Relaxed structures from a DFT study of F at the (11-24)[1-100] symmetric tilt grain boundary in hcp Ru

They can include metastable forms and reference structures, such as a clean host or a free molecule. Learned potentials proposed many of the starting structures, and made any amorphous part.

A periodic cell (1 F and 120 Ru atoms), relaxed in r2SCAN with the first 20 atoms held:
121
Lattice="4.6836 -6.8859 0 4.6836 6.8859 0 0 0 25.7668" pbc="T T T"
Ru 4.286 -2.728 0
Ru 2.739 0.715 0
Ru 7.423 0.715 0
Ru 4.286 4.158 0
Ru 5.076 -5.179 1.162
Ru 1.949 -1.736 1.162
Ru 6.634 -1.736 1.162
Ru 5.076 1.707 1.162
Ru 4.274 -0.718 1.78
Ru 2.751 2.725 1.78
Ru 7.434 2.725 1.78
Ru 4.275 6.168 1.78
Ru 4.274 -0.718 23.987
Ru 2.751 2.725 23.987
Ru 7.434 2.725 23.987
Ru 4.275 6.168 23.987
Ru 5.076 -5.179 24.605
Ru 1.949 -1.736 24.605
Ru 6.634 -1.736 24.605
Ru 5.076 1.707 24.605
Ru 5.043 -3.055 2.609
Ru 1.981 0.387 2.609
Ru 6.664 0.386 2.609
Ru 5.043 3.83 2.609
Ru 4.256 -5.439 3.549
Ru 2.771 -1.998 3.549
Ru 7.454 -1.998 3.548
Ru 4.254 1.445 3.547
Ru 5.073 -0.933 4.321
Ru 1.952 2.509 4.323
Ru 6.635 2.512 4.321
Ru 5.074 5.953 4.319
Ru 4.301 -3.323 5.173
Ru 2.726 0.123 5.171
Ru 7.409 0.122 5.167
Ru 4.299 3.565 5.172
Ru 5.082 -5.695 5.991
Ru 1.946 -2.251 5.99
Ru 6.629 -2.25 5.989
Ru 5.08 1.191 5.987
Ru 2.732 2.243 6.849
Ru 4.286 5.682 6.846
Ru 4.292 -1.202 6.853
Ru 7.423 2.237 6.851
Ru 5.07 -3.579 7.671
Ru 1.961 -0.132 7.67
Ru 6.637 -0.137 7.659
Ru 5.072 3.312 7.662
Ru 4.296 -5.968 8.51
Ru 2.736 -2.513 8.509
Ru 7.409 -2.522 8.523
Ru 4.287 0.915 8.495
Ru 5.105 -1.452 9.32
Ru 1.912 1.984 9.308
Ru 6.615 1.99 9.29
Ru 5.115 5.427 9.291
Ru 4.328 -3.855 10.228
Ru 2.704 -0.394 10.249
Ru 7.397 -0.393 10.214
Ru 4.31 3.058 10.217
Ru 5.067 0.777 10.934
Ru 5.094 -6.186 11.075
Ru 1.962 -2.756 11.05
Ru 6.607 -2.729 11.065
Ru 4.215 -1.847 11.695
Ru 2.724 1.745 11.719
Ru 7.432 1.707 11.704
Ru 4.338 5.141 11.665
Ru 5.072 -4.175 12.883
Ru 7.16 -0.765 12.883
Ru 1.915 -0.748 12.884
F 5.08 -0.058 12.89
Ru 5.089 2.802 12.886
Ru 2.728 1.75 14.047
Ru 4.219 -1.842 14.07
Ru 7.434 1.71 14.061
Ru 4.341 5.146 14.1
Ru 5.094 -6.183 14.694
Ru 1.968 -2.752 14.718
Ru 6.611 -2.727 14.703
Ru 5.067 0.786 14.837
Ru 4.328 -3.851 15.537
Ru 2.707 -0.39 15.519
Ru 7.399 -0.39 15.553
Ru 4.31 3.065 15.552
Ru 5.107 -1.448 16.448
Ru 1.914 1.988 16.458
Ru 6.619 1.995 16.477
Ru 5.117 5.432 16.477
Ru 7.41 -2.519 17.244
Ru 4.297 -5.965 17.257
Ru 2.738 -2.509 17.259
Ru 4.288 0.918 17.274
Ru 5.069 -3.575 18.094
Ru 1.964 -0.129 18.097
Ru 6.639 -0.135 18.108
Ru 5.071 3.316 18.105
Ru 4.294 -1.201 18.914
Ru 2.733 2.245 18.918
Ru 7.422 2.24 18.916
Ru 4.286 5.684 18.921
Ru 5.083 -5.691 19.776
Ru 1.948 -2.249 19.777
Ru 6.631 -2.247 19.778
Ru 5.081 1.193 19.779
Ru 4.303 -3.322 20.596
Ru 2.725 0.124 20.596
Ru 7.408 0.124 20.599
Ru 4.302 3.566 20.597
Ru 5.074 -0.933 21.445
Ru 1.954 2.511 21.444
Ru 6.637 2.513 21.446
Ru 5.075 5.955 21.448
Ru 4.256 -5.439 22.217
Ru 2.772 -1.997 22.218
Ru 7.455 -1.997 22.22
Ru 4.256 1.446 22.219
Ru 5.045 -3.056 23.157
Ru 1.982 0.388 23.158
Ru 6.665 0.387 23.158
Ru 5.044 3.83 23.158

A periodic cell (1 F and 119 Ru atoms), relaxed in r2SCAN with the first 20 atoms held:
120
Lattice="4.6836 -6.8859 0 4.6836 6.8859 0 0 0 25.7668" pbc="T T T"
Ru 4.286 -2.728 0
Ru 2.739 0.715 0
Ru 7.423 0.715 0
Ru 4.286 4.158 0
Ru 5.076 -5.179 1.162
Ru 1.949 -1.736 1.162
Ru 6.634 -1.736 1.162
Ru 5.076 1.707 1.162
Ru 4.274 -0.718 1.78
Ru 2.751 2.725 1.78
Ru 7.434 2.725 1.78
Ru 4.275 6.168 1.78
Ru 4.274 -0.718 23.987
Ru 2.751 2.725 23.987
Ru 7.434 2.725 23.987
Ru 4.275 6.168 23.987
Ru 5.076 -5.179 24.605
Ru 1.949 -1.736 24.605
Ru 6.634 -1.736 24.605
Ru 5.076 1.707 24.605
Ru 5.045 -3.057 2.623
Ru 1.98 0.387 2.621
Ru 6.664 0.387 2.618
Ru 5.042 3.831 2.622
Ru 4.255 -5.441 3.56
Ru 2.769 -2.002 3.566
Ru 7.453 -1.999 3.564
Ru 4.256 1.441 3.566
Ru 5.073 -0.94 4.339
Ru 1.952 2.503 4.347
Ru 6.633 2.506 4.341
Ru 5.072 5.948 4.341
Ru 4.299 -3.328 5.201
Ru 2.727 0.118 5.198
Ru 7.408 0.111 5.199
Ru 4.294 3.55 5.209
Ru 5.077 -5.701 6.022
Ru 1.95 -2.256 6.021
Ru 6.626 -2.257 6.021
Ru 5.078 1.185 6.022
Ru 4.292 -1.215 6.887
Ru 2.729 2.233 6.9
Ru 7.421 2.231 6.874
Ru 4.28 5.675 6.879
Ru 5.075 -3.6 7.719
Ru 1.949 -0.141 7.699
Ru 6.645 -0.14 7.703
Ru 5.062 3.3 7.701
Ru 4.286 -5.985 8.576
Ru 2.729 -2.509 8.572
Ru 7.409 -2.545 8.578
Ru 4.285 0.914 8.577
Ru 5.124 -1.472 9.335
Ru 6.594 1.991 9.324
Ru 5.101 5.406 9.331
Ru 1.929 1.987 9.406
Ru 2.667 -0.437 10.206
Ru 4.34 -3.859 10.281
Ru 7.368 -0.38 10.293
Ru 4.285 3.049 10.251
Ru 5.025 -6.208 11.139
Ru 1.909 -2.754 11.099
Ru 6.626 -2.759 11.108
Ru 5.121 0.717 11.12
Ru 4.275 -1.732 11.704
Ru 7.408 1.741 11.73
Ru 4.263 5.129 11.711
F 3.112 0.959 12.051
Ru 5.069 -4.141 12.89
Ru 1.916 -0.768 12.875
Ru 6.632 -0.708 12.891
Ru 5.119 2.786 12.952
Ru 2.714 1.9 13.88
Ru 4.294 -1.669 14.033
Ru 4.29 5.193 14.042
Ru 7.412 1.771 14.051
Ru 5.087 -6.147 14.605
Ru 6.605 -2.702 14.644
Ru 1.932 -2.698 14.655
Ru 5.096 0.74 14.662
Ru 4.322 -3.804 15.5
Ru 7.385 -0.363 15.488
Ru 2.704 -0.337 15.464
Ru 4.31 3.062 15.496
Ru 1.928 2.01 16.349
Ru 5.11 -1.421 16.434
Ru 6.596 2.021 16.442
Ru 5.108 5.456 16.434
Ru 4.301 -5.937 17.196
Ru 2.733 -2.484 17.202
Ru 7.416 -2.491 17.209
Ru 4.296 0.946 17.197
Ru 5.081 -3.564 18.041
Ru 1.963 -0.104 18.045
Ru 6.646 -0.106 18.062
Ru 5.062 3.337 18.06
Ru 4.292 -1.179 18.885
Ru 2.732 2.265 18.864
Ru 7.425 2.264 18.882
Ru 4.291 5.71 18.885
Ru 5.082 -5.674 19.744
Ru 1.951 -2.23 19.745
Ru 6.633 -2.232 19.747
Ru 5.079 1.211 19.748
Ru 4.305 -3.306 20.565
Ru 2.725 0.138 20.564
Ru 7.409 0.139 20.572
Ru 4.3 3.578 20.568
Ru 5.073 -0.924 21.423
Ru 1.955 2.521 21.419
Ru 6.639 2.523 21.421
Ru 5.074 5.962 21.421
Ru 4.258 -5.431 22.2
Ru 2.771 -1.987 22.201
Ru 7.454 -1.989 22.202
Ru 4.257 1.454 22.201
Ru 5.045 -3.051 23.144
Ru 1.981 0.392 23.144
Ru 6.665 0.392 23.143
Ru 5.044 3.835 23.145

A periodic cell (1 F and 119 Ru atoms), relaxed in r2SCAN with the first 20 atoms held:
120
Lattice="4.6836 -6.8859 0 4.6836 6.8859 0 0 0 25.7668" pbc="T T T"
Ru 4.286 -2.728 0
Ru 2.739 0.715 0
Ru 7.423 0.715 0
Ru 4.286 4.158 0
Ru 5.076 -5.179 1.162
Ru 1.949 -1.736 1.162
Ru 6.634 -1.736 1.162
Ru 5.076 1.707 1.162
Ru 4.274 -0.718 1.78
Ru 2.751 2.725 1.78
Ru 7.434 2.725 1.78
Ru 4.275 6.168 1.78
Ru 4.274 -0.718 23.987
Ru 2.751 2.725 23.987
Ru 7.434 2.725 23.987
Ru 4.275 6.168 23.987
Ru 5.076 -5.179 24.605
Ru 1.949 -1.736 24.605
Ru 6.634 -1.736 24.605
Ru 5.076 1.707 24.605
Ru 5.043 -3.054 2.615
Ru 1.981 0.387 2.617
Ru 6.664 0.388 2.615
Ru 5.042 3.831 2.617
Ru 4.255 -5.436 3.557
Ru 2.77 -1.994 3.556
Ru 7.453 -1.996 3.557
Ru 4.255 1.449 3.557
Ru 5.072 -0.931 4.333
Ru 1.952 2.511 4.334
Ru 6.634 2.514 4.332
Ru 5.072 5.955 4.33
Ru 4.299 -3.319 5.184
Ru 2.726 0.126 5.186
Ru 7.409 0.125 5.184
Ru 4.298 3.569 5.185
Ru 5.081 -5.691 6.004
Ru 1.945 -2.249 6.008
Ru 6.627 -2.247 6.003
Ru 5.076 1.192 6.009
Ru 4.289 -1.199 6.87
Ru 2.73 2.242 6.873
Ru 7.421 2.244 6.866
Ru 4.29 5.685 6.869
Ru 5.063 -3.573 7.689
Ru 1.959 -0.131 7.692
Ru 6.634 -0.13 7.681
Ru 5.069 3.311 7.687
Ru 4.296 -5.958 8.536
Ru 2.73 -2.51 8.543
Ru 7.418 -2.514 8.534
Ru 4.29 0.926 8.543
Ru 5.114 -1.451 9.33
Ru 1.908 2.016 9.34
Ru 6.614 1.994 9.319
Ru 5.107 5.434 9.321
Ru 7.401 -0.377 10.206
Ru 4.308 -3.849 10.259
Ru 2.682 -0.388 10.255
Ru 4.31 3.043 10.254
Ru 5.108 0.736 11.037
Ru 5.074 -6.186 11.114
Ru 6.631 -2.761 11.059
Ru 1.914 -2.724 11.113
Ru 4.231 -1.787 11.706
Ru 2.743 1.714 11.728
Ru 7.426 1.723 11.729
Ru 4.267 5.184 11.735
Ru 5.116 -4.147 12.884
Ru 1.929 -0.722 12.884
F 5.64 -0.288 12.886
Ru 5.077 2.734 12.885
Ru 2.751 1.716 14.038
Ru 7.432 1.721 14.037
Ru 4.276 5.187 14.032
Ru 4.239 -1.781 14.059
Ru 5.078 -6.184 14.654
Ru 6.638 -2.76 14.709
Ru 1.922 -2.724 14.654
Ru 5.111 0.741 14.733
Ru 4.312 -3.846 15.506
Ru 2.687 -0.386 15.513
Ru 4.313 3.047 15.514
Ru 7.407 -0.376 15.562
Ru 5.119 -1.449 16.439
Ru 1.913 2.018 16.425
Ru 6.619 1.995 16.447
Ru 5.111 5.437 16.448
Ru 4.3 -5.956 17.232
Ru 2.734 -2.509 17.224
Ru 7.422 -2.513 17.234
Ru 4.294 0.927 17.225
Ru 5.065 -3.57 18.076
Ru 1.964 -0.129 18.076
Ru 6.638 -0.128 18.086
Ru 5.071 3.313 18.079
Ru 4.292 -1.198 18.897
Ru 2.733 2.244 18.894
Ru 7.423 2.245 18.901
Ru 4.292 5.686 18.899
Ru 5.084 -5.689 19.762
Ru 1.948 -2.247 19.759
Ru 6.63 -2.245 19.764
Ru 5.078 1.193 19.758
Ru 4.302 -3.319 20.584
Ru 2.727 0.127 20.581
Ru 7.41 0.125 20.584
Ru 4.303 3.569 20.584
Ru 5.074 -0.931 21.434
Ru 1.954 2.512 21.432
Ru 6.636 2.514 21.435
Ru 5.074 5.956 21.436
Ru 4.256 -5.437 22.209
Ru 2.771 -1.993 22.211
Ru 7.455 -1.996 22.211
Ru 4.257 1.448 22.21
Ru 1.982 0.388 23.15
Ru 5.045 -3.054 23.151
Ru 6.665 0.389 23.153
Ru 5.045 3.831 23.15

A periodic cell (1 F and 120 Ru atoms), relaxed in r2SCAN with the first 20 atoms held:
121
Lattice="4.6836 -6.8859 0 4.6836 6.8859 0 0 0 25.7668" pbc="T T T"
Ru 4.286 -2.728 0
Ru 2.739 0.715 0
Ru 7.423 0.715 0
Ru 4.286 4.158 0
Ru 5.076 -5.179 1.162
Ru 1.949 -1.736 1.162
Ru 6.634 -1.736 1.162
Ru 5.076 1.707 1.162
Ru 4.274 -0.718 1.78
Ru 2.751 2.725 1.78
Ru 7.434 2.725 1.78
Ru 4.275 6.168 1.78
Ru 4.274 -0.718 23.987
Ru 2.751 2.725 23.987
Ru 7.434 2.725 23.987
Ru 4.275 6.168 23.987
Ru 5.076 -5.179 24.605
Ru 1.949 -1.736 24.605
Ru 6.634 -1.736 24.605
Ru 5.076 1.707 24.605
Ru 5.055 -3.056 2.607
Ru 1.993 0.389 2.609
Ru 6.677 0.39 2.605
Ru 5.054 3.832 2.607
Ru 4.276 -5.435 3.54
Ru 2.79 -1.992 3.546
Ru 7.477 -1.991 3.543
Ru 4.276 1.449 3.546
Ru 5.103 -0.928 4.308
Ru 1.98 2.516 4.317
Ru 6.661 2.522 4.313
Ru 5.101 5.953 4.32
Ru 4.338 -3.315 5.159
Ru 2.759 0.13 5.166
Ru 7.447 0.122 5.165
Ru 4.332 3.56 5.173
Ru 5.125 -5.693 5.985
Ru 1.993 -2.242 5.995
Ru 6.67 -2.243 5.986
Ru 5.127 1.192 5.976
Ru 4.348 -1.202 6.824
Ru 7.482 2.248 6.824
Ru 2.769 2.257 6.846
Ru 4.336 5.691 6.84
Ru 5.134 -3.588 7.652
Ru 2.018 -0.124 7.677
Ru 6.705 -0.118 7.655
Ru 5.123 3.316 7.655
Ru 4.372 -5.972 8.511
Ru 2.811 -2.47 8.514
Ru 7.472 -2.527 8.508
Ru 4.331 0.928 8.463
Ru 6.716 2.048 9.248
Ru 5.154 -1.448 9.263
Ru 5.176 5.438 9.3
Ru 2.008 2.01 9.351
Ru 4.381 3.061 10.128
Ru 4.401 -3.875 10.195
Ru 2.777 -0.388 10.242
Ru 7.513 -0.346 10.218
Ru 5.244 0.665 10.81
Ru 6.679 -2.684 10.965
Ru 5.128 -6.206 11.063
Ru 1.977 -2.751 11.063
Ru 4.374 -1.815 11.674
Ru 7.46 1.741 11.689
Ru 4.334 5.168 11.702
F 2.965 2.755 12.208
Ru 3.982 0.449 12.753
Ru 1.835 -0.786 12.95
Ru 6.591 -0.71 12.909
Ru 5.19 2.775 12.854
Ru 4.819 -4.103 12.99
Ru 2.327 1.784 13.949
Ru 4.212 -1.728 14.075
Ru 7.341 1.737 14.069
Ru 4.178 5.123 14.062
Ru 6.521 -2.713 14.743
Ru 6.54 4.124 14.725
Ru 4.962 -6.244 14.767
Ru 5.067 0.664 14.894
Ru 2.616 -0.384 15.542
Ru 4.192 3.017 15.518
Ru 4.217 -3.858 15.613
Ru 7.312 -0.382 15.552
Ru 1.855 1.978 16.429
Ru 5.02 -1.461 16.49
Ru 6.562 2.017 16.508
Ru 5.024 5.407 16.459
Ru 4.225 -5.988 17.271
Ru 2.668 -2.504 17.272
Ru 7.347 -2.534 17.251
Ru 4.214 0.907 17.291
Ru 5.017 -3.597 18.116
Ru 1.896 -0.135 18.1
Ru 6.584 -0.138 18.114
Ru 5.002 3.303 18.102
Ru 4.24 -1.206 18.942
Ru 2.677 2.247 18.931
Ru 7.375 2.237 18.936
Ru 4.236 5.674 18.924
Ru 5.038 -5.7 19.785
Ru 1.901 -2.255 19.78
Ru 6.587 -2.254 19.782
Ru 5.041 1.187 19.788
Ru 4.267 -3.325 20.609
Ru 2.687 0.122 20.603
Ru 7.375 0.117 20.605
Ru 4.265 3.553 20.599
Ru 5.043 5.948 21.442
Ru 5.047 -0.933 21.451
Ru 1.923 2.506 21.453
Ru 6.608 2.509 21.453
Ru 4.234 -5.441 22.226
Ru 2.747 -1.998 22.221
Ru 7.435 -2.002 22.221
Ru 4.233 1.444 22.224
Ru 5.033 -3.057 23.161
Ru 1.97 0.385 23.159
Ru 6.655 0.384 23.16
Ru 5.034 3.83 23.16

A periodic cell (1 F and 119 Ru atoms), relaxed in r2SCAN with the first 20 atoms held:
120
Lattice="4.6836 -6.8859 0 4.6836 6.8859 0 0 0 25.7668" pbc="T T T"
Ru 4.286 -2.728 0
Ru 2.739 0.715 0
Ru 7.423 0.715 0
Ru 4.286 4.158 0
Ru 5.076 -5.179 1.162
Ru 1.949 -1.736 1.162
Ru 6.634 -1.736 1.162
Ru 5.076 1.707 1.162
Ru 4.274 -0.718 1.78
Ru 2.751 2.725 1.78
Ru 7.434 2.725 1.78
Ru 4.275 6.168 1.78
Ru 4.274 -0.718 23.987
Ru 2.751 2.725 23.987
Ru 7.434 2.725 23.987
Ru 4.275 6.168 23.987
Ru 5.076 -5.179 24.605
Ru 1.949 -1.736 24.605
Ru 6.634 -1.736 24.605
Ru 5.076 1.707 24.605
Ru 5.044 -3.054 2.619
Ru 1.983 0.39 2.618
Ru 6.665 0.392 2.613
Ru 5.043 3.834 2.615
Ru 4.256 -5.431 3.553
Ru 2.771 -1.99 3.555
Ru 7.454 -1.994 3.558
Ru 4.257 1.451 3.555
Ru 5.077 -0.938 4.344
Ru 1.952 2.511 4.336
Ru 6.638 2.51 4.341
Ru 5.075 5.958 4.333
Ru 4.301 -3.318 5.188
Ru 2.725 0.129 5.19
Ru 7.412 0.127 5.185
Ru 4.304 3.572 5.184
Ru 5.08 -5.696 6.011
Ru 1.95 -2.242 6.004
Ru 6.634 -2.245 6.013
Ru 5.081 1.195 6.005
Ru 4.295 -1.191 6.875
Ru 2.74 2.248 6.865
Ru 7.421 2.252 6.867
Ru 4.296 5.689 6.863
Ru 5.072 -3.564 7.702
Ru 1.958 -0.118 7.706
Ru 6.641 -0.13 7.693
Ru 5.077 3.309 7.689
Ru 4.293 -5.962 8.544
Ru 2.733 -2.507 8.542
Ru 7.403 -2.493 8.538
Ru 4.302 0.934 8.536
Ru 5.132 -1.451 9.311
Ru 1.914 2.011 9.329
Ru 6.61 2.007 9.322
Ru 5.098 5.428 9.315
Ru 2.689 -0.383 10.247
Ru 7.388 -0.368 10.188
Ru 4.347 3.023 10.229
Ru 4.338 -3.818 10.26
Ru 5.094 -6.153 11.101
Ru 1.902 -2.719 11.103
Ru 5.093 0.677 11.098
Ru 4.259 -1.721 11.698
Ru 2.738 1.736 11.683
Ru 7.421 1.731 11.708
Ru 4.245 5.157 11.702
F 6.949 -2.537 11.905
Ru 1.917 -0.725 12.84
Ru 5.085 2.715 12.872
Ru 5.016 -4.189 12.96
Ru 6.615 -0.677 12.957
Ru 4.3 -1.736 14.028
Ru 2.703 1.74 14.021
Ru 7.424 1.72 14.043
Ru 4.292 5.184 14.053
Ru 5.079 -6.187 14.684
Ru 1.935 -2.739 14.663
Ru 6.618 -2.735 14.736
Ru 5.077 0.707 14.654
Ru 4.311 -3.836 15.53
Ru 2.705 -0.396 15.491
Ru 7.384 -0.394 15.535
Ru 4.312 3.041 15.488
Ru 5.097 -1.443 16.449
Ru 1.916 1.989 16.442
Ru 6.59 1.993 16.438
Ru 5.108 5.433 16.446
Ru 4.292 -5.962 17.232
Ru 2.722 -2.516 17.221
Ru 7.414 -2.519 17.231
Ru 4.285 0.927 17.22
Ru 5.064 -3.574 18.079
Ru 1.957 -0.13 18.076
Ru 6.635 -0.129 18.08
Ru 5.059 3.312 18.074
Ru 4.284 -1.201 18.896
Ru 2.733 2.242 18.898
Ru 7.415 2.243 18.895
Ru 4.287 5.685 18.898
Ru 5.077 -5.692 19.763
Ru 1.943 -2.25 19.76
Ru 6.628 -2.249 19.762
Ru 5.074 1.195 19.761
Ru 4.298 -3.321 20.581
Ru 2.721 0.121 20.579
Ru 7.405 0.124 20.582
Ru 4.299 3.564 20.581
Ru 5.071 -0.933 21.434
Ru 1.951 2.511 21.435
Ru 6.634 2.511 21.433
Ru 5.071 5.952 21.433
Ru 4.254 -5.441 22.209
Ru 2.769 -1.997 22.21
Ru 7.452 -1.998 22.21
Ru 4.253 1.444 22.209
Ru 5.044 -3.054 23.152
Ru 1.981 0.388 23.151
Ru 6.664 0.388 23.152
Ru 5.043 3.831 23.152

A periodic cell (1 F and 120 Ru atoms), relaxed in r2SCAN with the first 20 atoms held:
121
Lattice="4.6836 -6.8859 0 4.6836 6.8859 0 0 0 25.7668" pbc="T T T"
Ru 4.286 -2.728 0
Ru 2.739 0.715 0
Ru 7.423 0.715 0
Ru 4.286 4.158 0
Ru 5.076 -5.179 1.162
Ru 1.949 -1.736 1.162
Ru 6.634 -1.736 1.162
Ru 5.076 1.707 1.162
Ru 4.274 -0.718 1.78
Ru 2.751 2.725 1.78
Ru 7.434 2.725 1.78
Ru 4.275 6.168 1.78
Ru 4.274 -0.718 23.987
Ru 2.751 2.725 23.987
Ru 7.434 2.725 23.987
Ru 4.275 6.168 23.987
Ru 5.076 -5.179 24.605
Ru 1.949 -1.736 24.605
Ru 6.634 -1.736 24.605
Ru 5.076 1.707 24.605
Ru 5.035 -3.054 2.608
Ru 1.973 0.387 2.608
Ru 6.658 0.387 2.609
Ru 5.035 3.832 2.61
Ru 4.24 -5.439 3.547
Ru 2.754 -1.996 3.548
Ru 7.438 -1.996 3.547
Ru 4.239 1.447 3.547
Ru 5.053 -0.931 4.321
Ru 1.932 2.507 4.325
Ru 6.614 2.51 4.319
Ru 5.052 5.956 4.319
Ru 4.273 -3.319 5.17
Ru 2.699 0.123 5.169
Ru 7.382 0.124 5.169
Ru 4.272 3.564 5.173
Ru 5.046 -5.688 5.993
Ru 6.597 -2.25 5.988
Ru 1.913 -2.249 5.985
Ru 5.046 1.192 5.993
Ru 4.255 -1.195 6.843
Ru 2.7 2.245 6.849
Ru 7.38 2.245 6.844
Ru 4.25 5.685 6.841
Ru 5.021 -3.576 7.666
Ru 1.913 -0.128 7.661
Ru 6.596 -0.134 7.665
Ru 5.025 3.308 7.663
Ru 4.237 -5.955 8.514
Ru 2.687 -2.519 8.504
Ru 7.364 -2.515 8.519
Ru 4.25 0.915 8.52
Ru 5.058 -1.461 9.309
Ru 1.861 1.994 9.295
Ru 6.556 1.993 9.293
Ru 5.04 5.454 9.28
Ru 4.254 -3.847 10.209
Ru 2.643 -0.38 10.209
Ru 7.338 -0.394 10.221
Ru 4.251 3.052 10.188
Ru 6.534 4.145 10.973
Ru 5.035 -6.187 11.063
Ru 6.57 -2.747 11.055
Ru 5.037 0.697 11.05
Ru 4.238 -1.724 11.713
Ru 2.683 1.733 11.694
Ru 7.312 1.786 11.742
Ru 4.22 5.152 11.689
Ru 5.019 -4.133 12.844
Ru 1.894 -0.624 12.818
Ru 5.023 2.711 12.765
Ru 6.673 -0.744 12.906
Ru 2.661 -3.021 13.357
Ru 2.765 1.691 14.032
Ru 4.3 5.239 14.014
Ru 4.503 -1.568 14.105
Ru 7.594 1.472 14.088
Ru 6.659 -2.778 14.716
Ru 0.502 0.666 14.696
Ru 5.159 0.793 14.656
F 6.331 3.999 15.223
Ru 4.391 -3.843 15.512
Ru 4.293 3.079 15.495
Ru 7.411 -0.47 15.613
Ru 2.809 -0.38 15.593
Ru 2.002 2.011 16.446
Ru 5.158 -1.468 16.517
Ru 6.689 1.919 16.461
Ru 5.139 5.491 16.508
Ru 4.342 0.927 17.236
Ru 4.332 -5.949 17.256
Ru 2.791 -2.497 17.29
Ru 7.462 -2.524 17.275
Ru 5.112 -3.582 18.085
Ru 2.006 -0.126 18.097
Ru 6.687 -0.114 18.1
Ru 5.118 3.312 18.073
Ru 4.326 -1.203 18.934
Ru 2.777 2.242 18.919
Ru 7.454 2.245 18.932
Ru 4.326 5.69 18.927
Ru 5.114 -5.696 19.781
Ru 6.66 -2.255 19.787
Ru 1.979 -2.248 19.772
Ru 5.106 1.193 19.776
Ru 4.329 -3.322 20.6
Ru 2.752 0.122 20.599
Ru 7.434 0.124 20.599
Ru 4.327 3.568 20.593
Ru 5.095 -0.936 21.447
Ru 1.973 2.508 21.438
Ru 6.655 2.512 21.445
Ru 5.096 5.946 21.44
Ru 4.272 -5.437 22.223
Ru 2.786 -1.996 22.219
Ru 7.471 -1.997 22.224
Ru 4.269 1.449 22.224
Ru 5.051 -3.054 23.159
Ru 1.992 0.392 23.161
Ru 6.673 0.389 23.157
Ru 5.052 3.829 23.152

A periodic cell (1 F and 119 Ru atoms), relaxed in r2SCAN with the first 20 atoms held:
120
Lattice="4.6836 -6.8859 0 4.6836 6.8859 0 0 0 25.7668" pbc="T T T"
Ru 4.286 -2.728 0
Ru 2.739 0.715 0
Ru 7.423 0.715 0
Ru 4.286 4.158 0
Ru 5.076 -5.179 1.162
Ru 1.949 -1.736 1.162
Ru 6.634 -1.736 1.162
Ru 5.076 1.707 1.162
Ru 4.274 -0.718 1.78
Ru 2.751 2.725 1.78
Ru 7.434 2.725 1.78
Ru 4.275 6.168 1.78
Ru 4.274 -0.718 23.987
Ru 2.751 2.725 23.987
Ru 7.434 2.725 23.987
Ru 4.275 6.168 23.987
Ru 5.076 -5.179 24.605
Ru 1.949 -1.736 24.605
Ru 6.634 -1.736 24.605
Ru 5.076 1.707 24.605
Ru 5.045 -3.054 2.617
Ru 1.98 0.392 2.624
Ru 6.664 0.386 2.624
Ru 5.042 3.832 2.621
Ru 4.255 -5.441 3.562
Ru 2.766 -1.989 3.556
Ru 7.456 -1.986 3.563
Ru 4.255 1.452 3.563
Ru 5.071 -0.929 4.347
Ru 1.955 2.515 4.339
Ru 6.631 2.513 4.339
Ru 5.073 5.956 4.335
Ru 4.295 -3.308 5.188
Ru 2.727 0.116 5.192
Ru 7.407 0.131 5.2
Ru 4.3 3.572 5.2
Ru 5.08 -5.661 6.02
Ru 6.632 -2.25 6.027
Ru 1.945 -2.247 6.02
Ru 5.079 1.192 6.031
Ru 4.256 -1.221 6.838
Ru 7.422 2.242 6.878
Ru 2.742 2.253 6.88
Ru 4.293 5.705 6.875
Ru 5.064 -3.606 7.67
Ru 1.973 -0.129 7.711
Ru 6.699 -0.121 7.701
Ru 5.061 3.342 7.724
Ru 4.286 -5.948 8.562
Ru 2.707 -2.536 8.564
Ru 7.44 -2.524 8.555
Ru 4.256 1.006 8.59
F 5.071 -0.968 8.815
Ru 1.911 2.019 9.319
Ru 6.591 1.978 9.333
Ru 5.118 5.464 9.343
Ru 4.344 -3.778 10.268
Ru 7.444 -0.362 10.318
Ru 2.667 -0.333 10.302
Ru 4.358 3.087 10.285
Ru 5.1 -6.139 11.103
Ru 1.967 -2.685 11.117
Ru 6.647 -2.72 11.093
Ru 5.122 0.782 11.196
Ru 4.431 -1.61 11.563
Ru 2.738 1.793 11.727
Ru 7.448 1.799 11.72
Ru 4.317 5.198 11.745
Ru 5.088 -4.146 12.914
Ru 1.949 -0.686 12.929
Ru 6.65 -0.708 12.885
Ru 5.1 2.758 12.893
Ru 4.271 -1.734 13.931
Ru 2.743 1.731 14.047
Ru 7.436 1.733 14.04
Ru 4.3 5.181 14.059
Ru 6.626 -2.724 14.649
Ru 5.087 0.703 14.635
Ru 5.1 -6.17 14.66
Ru 1.944 -2.732 14.651
Ru 4.33 -3.823 15.491
Ru 2.723 -0.408 15.486
Ru 7.385 -0.391 15.498
Ru 4.326 3.05 15.5
Ru 5.103 -1.447 16.392
Ru 1.92 1.991 16.44
Ru 6.601 1.992 16.432
Ru 5.118 5.44 16.444
Ru 4.298 -5.955 17.212
Ru 2.733 -2.515 17.211
Ru 7.416 -2.514 17.211
Ru 4.299 0.928 17.206
Ru 5.071 -3.569 18.06
Ru 1.965 -0.127 18.067
Ru 6.639 -0.13 18.062
Ru 5.067 3.315 18.067
Ru 4.295 -1.2 18.873
Ru 2.741 2.244 18.886
Ru 7.421 2.242 18.884
Ru 4.291 5.688 18.888
Ru 5.081 -5.688 19.753
Ru 1.95 -2.248 19.753
Ru 6.633 -2.246 19.752
Ru 5.08 1.196 19.751
Ru 4.303 -3.319 20.57
Ru 2.728 0.122 20.571
Ru 7.409 0.124 20.572
Ru 4.304 3.567 20.574
Ru 5.074 -0.933 21.425
Ru 1.955 2.51 21.426
Ru 6.638 2.511 21.427
Ru 5.075 5.954 21.427
Ru 4.257 -5.44 22.204
Ru 2.771 -1.996 22.205
Ru 7.454 -1.996 22.204
Ru 4.257 1.445 22.203
Ru 5.046 -3.054 23.148
Ru 1.983 0.39 23.148
Ru 6.665 0.389 23.148
Ru 5.045 3.832 23.148
